Relaxed structures from a DFT study of these cases:
- La on Al's site with added H near the interface of amorphous Al2O3 on amorphous InGaZnO4
- La on Al's site near the interface of amorphous Al2O3 on amorphous InGaZnO4

They can include metastable forms and reference structures, such as a clean host or a free molecule. Learned potentials proposed many of the starting structures, and made any amorphous part.

A periodic cell (Al51Ga20HIn20LaO158Zn20, charge +1), relaxed in r2SCAN:
271
Lattice="11 0 0 0 11 0 0 0 25.6374" pbc="T T T"
O 7.592 9.483 0.225
O 0.305 9.917 0.232
Ga 8.305 3.745 0.324
In 2.576 3.951 0.496
Zn 6.989 0.264 0.716
Zn 3.582 0.543 0.718
O 5.709 7.168 0.651
Ga 5.696 5.287 1.084
O 8.966 5.327 1.093
In 3.586 7.505 1.101
In 9.43 9.098 1.056
O 5.856 3.235 1.176
In 10.949 6.147 1.195
O 1.403 7.72 1.152
O 3.843 5.378 1.329
O 3.093 2.213 1.648
O 9.097 2.657 1.613
O 3.349 9.808 1.605
O 0.421 0.967 1.75
Zn 10.997 2.892 1.659
Zn 1.472 9.648 1.855
O 0.927 4.477 2.184
O 5.811 0.291 2.35
O 8.773 10.626 2.434
O 9.626 7.549 2.535
Ga 5.776 2.123 2.574
O 6.386 5.556 2.869
Zn 8.429 5.821 2.946
Ga 10.348 0.313 3.077
O 4.287 7.694 3.102
Ga 2.823 2.032 3.439
Zn 8.831 2.887 3.506
O 0.369 9.732 3.486
In 4.257 9.882 3.506
O 1.022 6.725 3.707
O 7.142 2.099 3.818
O 4.574 2.693 3.886
Zn 4.954 4.707 3.96
Ga 1.312 4.884 3.974
Ga 10.703 7.988 3.98
In 7.354 10.93 4.123
O 2.884 0.367 4.158
O 9.334 4.56 4.253
Zn 2.845 7.128 4.273
In 6.017 7.327 4.299
O 1.608 3.015 4.354
O 10.08 1.469 4.476
O 6.01 9.394 4.471
O 3.175 5.2 4.564
O 7.913 6.914 4.994
Zn 1.571 10.195 5.02
O 2.935 8.847 5.118
Ga 5.686 2.432 5.493
O 6.133 4.243 5.521
O 8.744 10.059 5.455
Zn 0.077 2.957 5.625
O 10.633 8.14 5.779
O 6.553 0.899 5.929
O 0.809 4.909 5.895
In 8.233 5.004 5.942
O 5.033 6.835 6.127
In 2.745 4.048 6.365
In 9.74 0.537 6.472
O 4.098 2.334 6.564
In 8.637 8.253 6.596
Zn 0.251 6.536 6.735
O 0.797 10.757 6.712
In 3.841 8.297 6.929
O 9.683 2.619 6.999
Zn 2.697 0.926 7.061
O 1.452 2.505 7.131
O 4.102 10.409 7.306
Zn 5.598 5.384 7.358
O 9.363 6.304 7.364
O 1.719 7.697 7.575
In 6.298 10.827 7.655
O 7.379 4.431 7.771
O 6.986 8.824 7.794
Ga 0.763 9.291 7.857
O 3.937 4.515 8.021
O 8.382 0.405 8.117
In 8.03 2.541 8.445
Ga 4.345 2.717 8.511
O 6.013 1.882 8.588
O 10.054 9.042 8.553
In 0.202 3.016 8.739
Zn 8.507 5.5 8.982
O 4.14 8.341 9.04
O 3.26 1.181 9.115
Ga 3.814 10.235 9.209
O 5.847 6.093 9.257
O 1.889 9.768 9.34
O 10.858 1.108 9.533
Zn 2.175 7.633 9.549
O 9.401 3.798 9.574
In 6.241 8.121 9.623
O 1.699 3.816 9.93
O 5.619 10.421 9.853
Ga 9.906 7.874 10.048
In 9.268 10.901 9.98
Zn 1.563 0.536 10.09
O 0.382 6.829 10.175
O 8.239 7.025 10.172
O 4.535 3.399 10.349
Ga 4.607 5.277 10.312
Zn 6.026 1.385 10.51
O 7.985 1.514 10.537
O 3.111 6.421 10.726
Ga 2.885 2.958 11.147
O 9.568 9.287 11.237
In 1.195 5.306 11.42
In 9.138 2.889 11.579
O 2.151 1.372 11.705
O 3.458 9.38 11.802
Zn 7.411 6.244 11.872
O 5.858 8.415 11.878
O 5.322 5.91 12.009
Ga 4.111 7.487 11.991
O 10.913 3.738 12.095
Zn 5.166 10.311 12.13
O 5.148 1.22 12.193
O 8.042 4.507 12.348
O 2.804 4.231 12.454
O 10.119 1.268 12.682
O 0.804 8.423 12.7
Ga 0.908 1.467 13.042
Ga 9.88 8.749 13.028
Ga 2.243 9.541 13.132
O 8.245 7.623 13.21
Zn 4.304 4.852 13.44
O 0.497 5.703 13.523
O 3.055 7.207 13.495
Ga 5.853 1.952 13.675
Ga 6.657 8.444 13.661
O 7.707 2.174 13.762
Al 10.928 4.082 13.825
O 5.774 3.745 13.995
Al 7.645 4.005 13.99
Al 1.208 7.197 14.008
O 6.271 10.212 13.978
O 1.429 10.946 13.989
O 9.433 10.108 14.217
O 0.994 2.768 14.322
H 7.823 6.326 14.521
In 9.273 1.137 14.651
O 9.42 3.891 14.815
O 10.625 7.909 14.754
O 7.331 5.565 14.892
O 5.632 7.601 14.982
O 2.969 9.222 14.951
Al 3.67 7.541 15.263
O 5.337 1.401 15.413
O 4.129 5.727 15.383
O 1.848 6.697 15.642
Al 6.239 10.876 15.613
Al 9.896 9.29 15.669
Al 1.944 10.475 15.705
O 3.072 3.42 15.861
Al 5.841 5.901 15.899
Al 1.374 2.554 16.084
Al 2.557 5.082 16.106
O 7.895 0.201 16.183
O 2.266 1.049 16.315
O 10.519 1.845 16.312
Al 4.64 2.793 16.399
O 0.637 4.302 16.419
O 8.614 8.375 16.407
O 0.4 9.837 16.446
La 10.425 6.43 16.483
Al 9.706 3.395 16.707
O 5.78 4.194 16.751
O 5.701 9.634 16.769
Al 7.015 8.387 17.08
O 8.013 2.656 17.213
O 3.867 7.689 17.202
O 8.866 4.946 17.273
O 6.616 6.637 17.374
Al 7.28 4.189 17.645
O 2.779 10.134 17.628
Al 7.939 1.005 17.765
Al 4.283 9.283 17.792
O 4.34 1.976 17.934
O 2.562 5.248 17.878
Al 2.674 1.051 18.145
O 1.533 2.539 18.108
Al 0.948 9.579 18.14
Al 2.77 6.908 18.35
O 1.294 7.856 18.41
Al 1.152 4.279 18.544
O 10.271 3.393 18.566
O 6.508 0.476 18.654
O 9.379 0.748 18.76
Al 10.937 1.75 18.807
O 0.05 5.719 18.78
O 7.052 8.606 18.837
O 10.275 9.077 18.829
O 0.95 0.194 18.895
Al 7.222 6.786 19.139
O 7.423 4.709 19.335
Al 9.41 4.933 19.255
O 8.968 6.752 19.34
Al 10.675 7.424 19.423
Al 5.152 1.493 19.472
O 4.64 9.295 19.594
Al 9.48 10.304 19.783
O 3.392 0.842 19.864
Al 6.445 9.984 19.875
O 3.445 6.794 19.971
O 1.823 4.295 20.324
O 5.956 6.401 20.328
O 0.486 1.879 20.546
O 6.015 2.775 20.462
O 8.008 10.333 20.664
Al 1.025 0.152 20.792
Al 6.149 4.612 20.786
Al 4.886 7.771 20.776
O 2.107 9.7 20.839
O 5.576 0.336 20.901
O 9.809 4.674 20.976
Al 2.962 5.478 21.045
Al 3.804 10.444 20.961
O 0.192 7.383 21.07
O 10.479 10.378 21.179
Al 1.343 3.024 21.49
O 6.256 8.782 21.483
O 4.387 4.558 21.589
Al 6.614 1.642 21.843
Al 1.732 8.143 21.84
Al 0.13 5.718 21.908
O 3.672 8.273 22.037
O 1.916 6.259 22.229
Al 7.611 9.633 22.232
O 8.278 2.332 22.267
O 7.2 4.861 22.289
Al 8.867 4.174 22.41
O 2.734 2.454 22.483
O 1.078 0.409 22.594
O 0.51 3.989 22.678
O 3.902 10.929 22.779
Al 4.168 3.389 22.918
Al 10.649 10.231 22.948
O 9.089 9.065 23.045
O 6.988 0.113 23.077
O 5.635 2.424 23.133
O 9.812 5.918 23.125
Al 2.528 0.87 23.345
O 0.797 8.821 23.302
O 5.042 6.409 23.566
Al 6.6 5.749 23.714
Al 4.179 7.885 23.666
Al 9.3 7.441 23.8
Al 5.358 10.816 23.796
Al 8.719 1.714 23.891
O 10.027 0.539 24.21
O 9.332 3.533 24.206
O 7.595 7.153 24.209
O 5.386 9.104 24.273
Al 0.107 3.947 24.364
O 4.065 3.487 24.683
O 2.855 8.026 24.784
O 2.189 0.563 25.003
Al 5.727 2.655 25.026
Al 1.072 8.375 25.042
O 6.705 4.592 25.089
O 7.521 1.956 25.2
O 0.997 5.172 25.232
Al 6.586 8.213 25.231
O 5.21 0.825 25.253
O 10.285 7.659 25.258
O 0.608 2.59 25.363
Al 0.478 0.756 25.522

A periodic cell (Al51Ga20HIn20LaO158Zn20, net moment 1 μB), relaxed in r2SCAN:
271
Lattice="11 0 0 0 11 0 0 0 25.6374" pbc="T T T"
O 7.595 9.496 0.236
O 0.296 9.925 0.23
Ga 8.296 3.754 0.341
In 2.574 3.954 0.514
Zn 6.96 0.264 0.72
Zn 3.59 0.548 0.714
O 5.716 7.178 0.655
Ga 5.696 5.295 1.104
O 8.978 5.328 1.102
In 3.593 7.523 1.089
O 1.407 7.729 1.134
In 9.432 9.113 1.081
O 5.87 3.231 1.195
In 10.961 6.149 1.194
O 3.84 5.395 1.328
O 3.095 2.212 1.65
O 9.071 2.653 1.626
O 3.367 9.803 1.592
Zn 10.972 2.882 1.664
O 0.407 0.963 1.76
Zn 1.488 9.663 1.832
O 0.938 4.45 2.178
O 5.793 0.305 2.333
O 9.651 7.54 2.522
O 8.801 10.59 2.529
Ga 5.809 2.123 2.603
O 6.391 5.544 2.886
Zn 8.443 5.808 2.965
Ga 10.376 0.319 3.139
O 4.337 7.705 3.095
Ga 2.851 2.032 3.444
Zn 8.861 2.849 3.542
O 0.408 9.723 3.471
In 4.333 9.898 3.474
O 1.058 6.692 3.658
O 7.157 2.076 3.861
O 4.593 2.7 3.908
Ga 10.759 7.968 3.943
Zn 4.976 4.715 4.009
Ga 1.321 4.849 3.974
O 2.956 0.368 4.162
Zn 2.871 7.118 4.223
O 9.329 4.546 4.259
In 6.052 7.335 4.322
In 7.449 10.959 4.255
O 1.632 2.988 4.378
O 10.084 1.469 4.531
O 6.082 9.41 4.465
O 3.183 5.195 4.594
O 7.95 6.899 4.992
Zn 1.616 10.195 4.97
O 2.965 8.831 5.086
Ga 5.657 2.43 5.54
Zn 0.059 2.891 5.636
O 6.13 4.227 5.578
O 10.68 8.125 5.732
O 8.791 10.166 5.673
O 0.785 4.879 5.866
O 6.546 0.933 6.017
In 8.241 4.976 5.964
O 5.067 6.781 6.152
In 2.721 4.07 6.403
O 4.06 2.369 6.614
In 8.686 8.251 6.583
Zn 0.257 6.511 6.698
O 0.932 10.765 6.696
In 9.811 0.518 6.857
In 3.859 8.266 6.882
Zn 2.692 0.905 7.015
O 9.602 2.665 7.055
O 1.427 2.561 7.202
O 4.161 10.354 7.321
Zn 5.585 5.351 7.42
O 9.394 6.276 7.354
O 1.751 7.611 7.551
O 6.933 8.776 7.684
In 6.332 10.802 7.703
O 7.35 4.495 7.833
Ga 0.842 9.234 7.753
O 3.891 4.509 8.171
O 10.093 9.062 8.319
O 8.295 0.451 8.394
In 7.916 2.602 8.55
Ga 4.216 2.659 8.604
O 5.895 1.887 8.71
In 0.083 3.109 8.723
O 3.211 1.083 9.05
Zn 8.56 5.532 8.998
O 4.079 8.235 9.009
O 10.815 1.052 9.19
Ga 3.791 10.146 9.197
O 1.874 9.702 9.333
O 5.766 6.019 9.439
In 6.174 8.056 9.473
Zn 2.157 7.59 9.553
O 9.344 3.853 9.685
Zn 1.496 0.545 9.889
Ga 9.891 8.104 9.879
O 5.588 10.254 9.917
O 8.244 7.225 9.972
O 1.424 3.983 10.065
Ga 4.34 5.199 10.216
O 0.282 6.983 10.197
In 9.284 0.288 10.38
O 4.187 3.347 10.504
Zn 5.896 1.287 10.557
O 7.806 1.766 10.667
O 2.935 6.342 10.82
O 9.592 9.399 11.188
Ga 2.512 3.072 11.266
In 0.8 5.46 11.501
O 2.017 1.352 11.563
In 8.851 3.116 11.808
Zn 7.734 6.77 11.764
O 3.563 9.152 11.83
O 7.646 4.857 11.983
Ga 4.064 7.265 12.126
Zn 5.3 10.025 12.146
O 4.891 5.576 12.212
O 5.971 8.037 12.184
O 5.295 0.909 12.282
O 10.085 0.981 12.307
O 10.637 3.829 12.312
O 2.126 4.078 12.825
Ga 0.821 1.088 12.897
Al 6.263 4.817 13.026
O 0.697 8.387 13.003
Ga 9.953 9.041 12.978
Ga 2.402 9.25 13.243
O 8.475 7.801 13.275
O 5.377 3.432 13.559
O 2.935 7.293 13.608
Ga 6.096 1.771 13.654
O 7.911 2.198 13.673
O 0.229 5.797 13.654
Zn 3.705 4.31 13.834
Al 0.363 3.995 13.942
Ga 6.774 8.369 13.939
O 1.625 10.79 13.9
O 6.444 10.151 14.084
O 0.609 2.229 14.315
Al 1.026 7.186 14.368
O 9.667 10.152 14.396
H 8.635 3.431 14.534
O 6.878 5.531 14.506
In 9.437 1.168 14.735
O 9.473 3.731 14.98
O 3.122 9.235 15.097
La 9.077 6.187 15.191
O 5.684 7.644 15.317
O 10.621 7.776 15.302
O 5.502 1.391 15.41
O 4.075 5.692 15.35
Al 3.611 7.515 15.414
O 3.165 3.38 15.688
Al 2.007 10.477 15.689
Al 6.351 10.859 15.702
O 0.847 4.244 15.769
O 1.958 6.757 15.814
Al 5.755 5.761 15.861
Al 9.87 9.225 15.914
Al 1.339 2.479 16.06
Al 2.466 5.051 16.127
O 8.243 8.454 16.125
O 8.001 0.293 16.238
O 2.328 1.061 16.286
Al 4.677 2.693 16.367
O 0.439 9.963 16.435
O 10.555 1.881 16.594
O 5.771 4.098 16.675
O 5.614 9.73 16.819
Al 9.629 3.395 16.871
Al 6.689 8.226 16.927
O 8.908 5.006 17.245
O 6.696 6.373 17.32
O 3.939 7.653 17.314
O 7.984 2.735 17.361
Al 7.241 4.334 17.642
O 2.776 10.179 17.65
Al 7.939 1.063 17.835
Al 4.24 9.302 17.837
O 4.35 1.956 17.918
O 2.529 5.174 17.883
O 1.575 2.619 18.038
Al 2.686 1.076 18.147
Al 0.983 9.623 18.099
Al 2.709 6.869 18.346
O 1.377 7.97 18.528
O 10.347 3.481 18.573
O 10.233 9.119 18.645
O 6.506 0.473 18.655
Al 10.94 1.768 18.698
Al 1.181 4.293 18.728
O 6.845 8.486 18.707
O 9.369 0.802 18.824
O 0.136 5.742 18.847
O 0.958 0.237 18.869
Al 7.233 6.761 19.144
Al 9.468 5.05 19.213
O 8.969 6.82 19.338
Al 10.713 7.444 19.27
O 7.441 4.754 19.35
Al 5.163 1.501 19.476
O 4.589 9.325 19.625
Al 9.503 10.29 19.729
Al 6.415 9.93 19.815
O 3.398 0.892 19.872
O 3.435 6.742 19.961
O 5.94 6.393 20.327
O 1.886 4.255 20.401
O 0.502 1.926 20.481
O 6.015 2.792 20.461
O 8.011 10.177 20.557
Al 1.013 0.204 20.766
Al 6.158 4.627 20.803
Al 4.849 7.758 20.75
O 5.594 0.34 20.888
O 9.793 4.718 20.948
O 2.107 9.77 20.865
O 0.157 7.46 20.993
Al 3.802 10.482 20.958
Al 2.965 5.491 21.105
O 10.479 10.391 21.137
Al 1.319 3.002 21.54
O 6.222 8.765 21.458
O 4.395 4.571 21.64
Al 6.617 1.655 21.842
Al 0.076 5.79 21.842
Al 1.689 8.18 21.795
O 3.636 8.243 22.02
O 1.846 6.286 22.209
Al 7.597 9.61 22.177
O 8.284 2.344 22.264
O 7.203 4.869 22.305
Al 8.887 4.205 22.401
O 2.723 2.465 22.53
O 1.038 0.483 22.573
O 0.441 3.987 22.67
O 3.895 10.938 22.773
Al 4.17 3.385 22.944
Al 10.629 10.256 22.92
O 6.991 0.101 23.026
O 9.076 9.083 23.019
O 5.634 2.416 23.139
O 9.792 5.954 23.097
Al 2.509 0.863 23.347
O 0.785 8.862 23.285
O 5.037 6.426 23.585
Al 4.169 7.901 23.649
Al 6.595 5.76 23.727
Al 9.291 7.469 23.793
Al 5.366 10.827 23.773
Al 8.726 1.744 23.895
O 10.016 0.548 24.203
O 9.319 3.557 24.218
O 7.59 7.17 24.209
O 5.387 9.116 24.259
Al 0.1 3.951 24.367
O 4.076 3.489 24.706
O 2.848 8.05 24.769
O 2.177 0.552 25.003
Al 5.732 2.656 25.041
Al 1.061 8.391 25.025
O 6.7 4.602 25.104
O 5.21 0.824 25.236
O 7.516 1.956 25.194
O 1.002 5.169 25.229
O 10.283 7.673 25.246
Al 6.584 8.229 25.231
O 0.591 2.587 25.364
Al 0.466 0.757 25.529

A periodic cell (Al51Ga20HIn20LaO158Zn20, charge +1), relaxed in r2SCAN:
271
Lattice="11 0 0 0 11 0 0 0 25.6374" pbc="T T T"
Ga 8.322 3.746 0.334
O 7.605 9.496 0.252
O 0.309 9.935 0.254
In 2.591 3.965 0.528
Zn 6.977 0.261 0.743
Zn 3.582 0.564 0.728
O 5.736 7.183 0.668
Ga 5.717 5.301 1.099
O 9.009 5.326 1.08
In 3.619 7.533 1.097
In 9.445 9.123 1.08
O 5.873 3.235 1.2
In 10.983 6.161 1.18
O 1.434 7.74 1.153
O 3.865 5.4 1.351
O 9.095 2.663 1.639
O 3.37 9.842 1.642
O 3.105 2.219 1.677
Zn 10.997 2.908 1.671
O 0.42 0.984 1.774
Zn 1.495 9.669 1.853
O 0.951 4.485 2.181
O 5.84 0.307 2.394
O 9.653 7.549 2.527
O 8.798 10.618 2.51
Ga 5.814 2.135 2.604
O 6.429 5.57 2.877
Zn 8.468 5.82 2.924
Ga 10.373 0.334 3.127
O 4.359 7.729 3.094
Ga 2.863 2.047 3.471
Zn 8.875 2.883 3.542
O 0.396 9.74 3.477
In 4.301 9.921 3.531
O 1.064 6.729 3.682
O 7.167 2.127 3.864
O 4.612 2.724 3.908
Zn 4.999 4.736 3.969
Ga 1.337 4.894 3.972
Ga 10.744 7.986 3.955
O 9.387 4.58 4.239
Zn 2.894 7.136 4.212
In 7.418 10.966 4.21
O 2.932 0.409 4.261
In 6.079 7.364 4.3
O 1.631 3.038 4.353
O 10.105 1.483 4.534
O 6.055 9.432 4.515
O 3.214 5.218 4.562
O 7.974 6.956 4.997
Zn 1.571 10.17 5.012
O 2.955 8.847 5.071
Ga 5.741 2.476 5.512
O 6.18 4.288 5.544
Zn 0.112 2.957 5.619
O 8.799 10.158 5.592
O 10.697 8.178 5.744
O 0.852 4.947 5.899
In 8.314 5.047 5.931
O 6.627 0.971 6.002
O 5.068 6.833 6.107
In 2.795 4.12 6.376
O 4.136 2.418 6.561
In 8.723 8.297 6.6
In 9.821 0.572 6.681
Zn 0.331 6.595 6.722
O 0.876 10.776 6.714
Zn 2.753 0.948 6.917
In 3.878 8.319 6.867
O 9.716 2.684 7.029
O 1.518 2.574 7.119
O 4.157 10.431 7.218
Zn 5.66 5.379 7.324
O 9.444 6.349 7.34
O 1.769 7.736 7.58
O 7.03 8.852 7.734
In 6.381 10.881 7.707
O 7.474 4.494 7.767
Ga 0.814 9.332 7.892
O 3.972 4.547 8.117
O 8.411 0.467 8.312
In 8.05 2.622 8.486
Ga 4.304 2.704 8.529
O 10.102 9.057 8.543
O 6.01 1.993 8.615
In 0.266 3.099 8.697
O 3.248 1.182 9.004
Zn 8.611 5.583 8.95
O 4.175 8.35 8.966
Ga 3.825 10.264 9.092
O 10.935 1.085 9.229
O 5.92 6.067 9.229
O 1.937 9.807 9.358
In 6.284 8.108 9.496
O 9.526 3.924 9.588
Zn 2.26 7.69 9.563
O 5.604 10.49 9.755
Zn 1.611 0.646 9.998
O 1.603 3.955 10.05
Ga 9.931 7.991 10.068
Ga 4.598 5.222 10.16
O 0.424 6.971 10.207
O 8.318 7.053 10.199
In 9.355 0.225 10.276
O 4.408 3.364 10.442
Zn 5.991 1.581 10.546
O 7.937 1.846 10.571
O 3.186 6.396 10.708
Ga 2.735 3.115 11.288
O 9.591 9.357 11.348
In 1.182 5.53 11.519
In 9.281 3.14 11.56
O 5.979 8.36 11.611
O 2.125 1.439 11.686
O 3.469 9.229 11.694
Zn 7.356 6.274 11.785
Zn 5.207 10.167 11.775
O 5.377 5.766 11.939
Ga 4.295 7.426 11.871
O 5.129 1 12.13
O 10.131 1.171 12.066
O 10.992 3.933 12.38
O 8.035 4.565 12.469
O 2.643 4.372 12.657
O 1.54 7.566 12.796
Ga 0.772 1.164 12.884
Ga 9.257 9.006 13.116
Ga 2.364 9.212 13.117
O 7.928 7.695 13.346
Zn 4.351 4.745 13.404
Ga 5.806 1.582 13.672
O 7.673 1.95 13.688
O 4.459 7.638 13.71
O 5.641 3.413 13.771
O 1.342 10.622 13.769
Al 7.429 3.719 13.89
Ga 6.21 8.365 13.872
O 10.681 5.758 14.038
H 6.574 5.777 14.061
O 6.246 10.172 14.126
Al 10.883 3.997 14.179
Al 0.739 7.087 14.239
O 0.439 2.218 14.347
O 9.361 10.385 14.322
O 10.408 8.209 14.534
O 6.903 5.252 14.808
In 9.258 1.351 14.887
O 9.169 3.663 14.966
O 2.883 9.111 14.979
Al 3.551 7.467 15.324
O 4.115 5.682 15.359
La 8.932 6.389 15.425
O 1.915 6.646 15.429
O 5.332 1.328 15.475
O 6.185 7.494 15.563
Al 1.851 10.408 15.577
O 3.053 3.31 15.742
Al 9.817 9.435 15.756
Al 6.262 10.848 15.763
O 0.705 4.188 15.855
Al 2.426 4.967 15.983
Al 1.315 2.454 16.072
O 2.196 0.954 16.231
Al 5.68 5.78 16.166
O 7.898 0.285 16.32
Al 4.577 2.697 16.414
O 0.374 9.845 16.429
O 8.532 8.493 16.457
O 10.473 1.868 16.642
Al 9.585 3.416 16.901
O 5.68 4.086 16.877
O 5.628 9.642 16.865
Al 6.866 8.266 17.063
O 3.867 7.607 17.206
O 8.869 5.001 17.308
O 7.939 2.728 17.429
O 6.707 6.301 17.575
O 2.756 10.113 17.643
Al 7.208 4.314 17.797
O 2.454 5.19 17.754
Al 4.219 9.236 17.842
Al 7.885 1.057 17.916
O 4.269 1.883 17.94
O 1.543 2.568 18.026
Al 2.627 0.992 18.139
Al 0.957 9.573 18.126
Al 2.711 6.817 18.343
O 1.365 7.898 18.465
O 10.328 3.465 18.602
O 6.448 0.447 18.705
Al 10.909 1.748 18.712
Al 1.173 4.267 18.685
O 6.909 8.485 18.825
O 10.289 9.097 18.799
O 0.939 0.21 18.851
O 9.341 0.775 18.86
O 0.13 5.712 18.888
Al 9.479 5.009 19.301
Al 7.263 6.751 19.294
Al 10.723 7.413 19.334
O 8.991 6.783 19.442
Al 5.086 1.458 19.511
O 7.495 4.684 19.5
O 4.585 9.261 19.629
Al 9.487 10.28 19.791
O 3.339 0.819 19.903
O 3.469 6.694 19.933
Al 6.398 9.927 19.881
O 1.927 4.223 20.355
O 5.954 6.358 20.423
O 0.509 1.904 20.485
O 5.969 2.748 20.487
O 7.99 10.221 20.623
Al 1.02 0.184 20.773
Al 4.863 7.732 20.777
O 5.544 0.299 20.933
Al 6.16 4.579 20.867
O 2.075 9.713 20.863
O 9.833 4.671 21.02
O 0.176 7.419 21.045
Al 3.772 10.413 20.995
Al 2.984 5.456 21.096
O 10.469 10.414 21.185
Al 1.354 2.986 21.519
O 6.229 8.75 21.494
O 4.404 4.553 21.673
Al 1.688 8.152 21.826
Al 6.6 1.616 21.858
Al 0.113 5.751 21.898
O 3.646 8.244 22.023
O 1.895 6.265 22.214
Al 7.6 9.599 22.226
O 8.268 2.317 22.275
Al 8.875 4.157 22.427
O 7.209 4.838 22.357
O 2.749 2.434 22.52
O 1.059 0.46 22.585
O 0.538 3.986 22.686
O 3.883 10.894 22.815
Al 10.645 10.253 22.947
Al 4.172 3.364 22.966
O 9.089 9.073 23.05
O 6.991 0.093 23.065
O 5.632 2.386 23.166
O 9.84 5.931 23.158
O 0.796 8.849 23.311
Al 2.517 0.854 23.362
O 5.05 6.43 23.61
Al 4.184 7.905 23.659
Al 6.607 5.762 23.751
Al 9.318 7.456 23.814
Al 5.362 10.822 23.804
Al 8.724 1.715 23.901
O 10.029 0.543 24.228
O 9.346 3.527 24.209
O 7.612 7.167 24.224
O 5.402 9.111 24.278
Al 0.126 3.96 24.365
O 4.084 3.479 24.726
O 2.87 8.068 24.788
O 2.18 0.563 25.021
Al 1.083 8.404 25.047
Al 5.739 2.644 25.059
O 6.72 4.607 25.126
O 7.53 1.957 25.213
O 1.031 5.178 25.232
Al 6.603 8.227 25.24
O 5.223 0.813 25.279
O 10.303 7.682 25.273
O 0.607 2.603 25.381
Al 0.472 0.773 25.545
